DFT results

Compound, Space group, Theory, Crystallographic density D_x [g/cm^3], Formation energy ΔE_cp relative to the most competing phases [meV per atom], Cohesive energy [eV per atom]
Ca2AgI5, C2/m, r²SCAN, 4.21, 13, 3.13